Computed values

1. Co2 Mn1 (P-3m1): DFT-r2SCAN density 8.08 g/cm³, cohesive energy E_c 4.27 eV per atom, DOS at the Fermi level 0.59 per eV per atom
2. MgNi2O4 (Fd-3m): DFT-r2SCAN density 4.95 g/cm³, cohesive energy E_c 4.79 eV per atom, DOS at the Fermi level 0.53 per eV per atom
3. 4H-Ge: DFT-r2SCAN density 5.29 g/cm³, energy relative to competing phases 8 meV atom⁻¹, cohesive energy E_c 3.87 eV per atom; vs experimental value: Ge (Fd-3m): cohesive energy = 3.9 eV per atom (approximate value); Ge (cubic, Fd-3m): density = 5.323 g/cm³ (298 K)
4. La1 O6 Sb1 Zr1 (P312): DFT-r2SCAN density 5.69 g/cm³, energy relative to competing phases 50 meV atom⁻¹, cohesive energy E_c 6.16 eV per atom
5. Cs1 F6 Fe1 Li2 (I4mm): r2SCAN+U density 3.56 g/cm³, energy relative to competing phases 88 meV atom⁻¹
6. Nb2 O11 Tm4 (P1): DFT-PBE density 8.28 g/cm³, energy relative to competing phases 52 meV atom⁻¹
7. K2 O9 Ti4 (C2/m): DFT-r2SCAN density 3.44 g/cm³, energy relative to competing phases 0 meV atom⁻¹, cohesive energy E_c 6.18 eV per atom
8. Mn2Co2As2N (I4/mmm): DFT-r2SCAN density 6.88 g/cm³, cohesive energy E_c 3.98 eV per atom, DOS at the Fermi level 0.361 per eV per atom
9. As3 Cr3 K1 (P21/m): DFT-r2SCAN density 4.30 g/cm³, cohesive energy E_c 3.13 eV per atom, DOS at the Fermi level 0.21 per eV per atom
10. Sc5B10C4 (P2/m): DFT-r2SCAN density 3.45 g/cm³, energy relative to competing phases 20 meV atom⁻¹, cohesive energy E_c 6.61 eV per atom, DOS at the Fermi level 0.24 per eV per atom
11. Ba3 O7 Re2 (I4/mmm): r2SCAN+rVV10 density 8.59 g/cm³, energy relative to competing phases 25 meV atom⁻¹, cohesive energy E_c 6.04 eV per atom
12. Np1 Pd1 Sn1 (P-62m): DFT-PBE density 11.32 g/cm³, energy relative to competing phases 79 meV atom⁻¹, cohesive energy E_c 4.36 eV per atom, DOS at the Fermi level 1.05 per eV per atom
13. YAH (YAlO3): DFT-PBE density 4.53 g/cm³, energy relative to competing phases 95 meV atom⁻¹, cohesive energy E_c 6.62 eV per atom; vs experimental value: YAlO3 (perovskite, Pnma): density = 5.37 g/cm³ (single crystal)
14. Ba1 Cu1 Te3 Y1 (Cmcm): r2SCAN+rVV10 density 6.03 g/cm³, energy relative to competing phases -34 meV atom⁻¹, cohesive energy E_c 4.52 eV per atom
15. Ge1 O6 Sb2 (P312): r2SCAN+rVV10 density 6.21 g/cm³, energy relative to competing phases 100 meV atom⁻¹, cohesive energy E_c 4.55 eV per atom
16. Fe1 Mo1 Na1 O5 (C2/c): DFT-r2SCAN density 4.03 g/cm³, energy relative to competing phases 76 meV atom⁻¹, cohesive energy E_c 5.16 eV per atom
17. CuAsCl (R-3m): DFT-r2SCAN density 4.48 g/cm³, energy relative to competing phases -24 meV atom⁻¹, cohesive energy E_c 3.13 eV per atom
18. Mg2SiS4 (I-42m): DFT-r2SCAN density 2.07 g/cm³
19. La2FeGa6 (Fm-3m): DFT-r2SCAN density 6.92 g/cm³, energy relative to competing phases 59 meV atom⁻¹, cohesive energy E_c 3.84 eV per atom, DOS at the Fermi level 0.32 per eV per atom
20. B1 F1 S1 (P3m1): rev-vdW-DF2 density 2.49 g/cm³, energy relative to competing phases -14 meV atom⁻¹
21. HgPtCl6 (R-3): r2SCAN+rVV10 density 5.52 g/cm³, energy relative to competing phases 15 meV atom⁻¹, cohesive energy E_c 2.55 eV per atom
22. Ca1 La1 Sn1 (P63/mmc), no spin: DFT-r2SCAN density 5.23 g/cm³, cohesive energy E_c 3.78 eV per atom, DOS at the Fermi level 0.77 per eV per atom
23. Pb3 Pt1 Sr1 (I4mm): DFT-r2SCAN density 10.25 g/cm³, energy relative to competing phases 23 meV atom⁻¹, cohesive energy E_c 3.65 eV per atom, DOS at the Fermi level 0.35 per eV per atom
24. As2 Be2 Sr1 (P-3m1): DFT-PBE density 4.41 g/cm³, cohesive energy E_c 3.58 eV per atom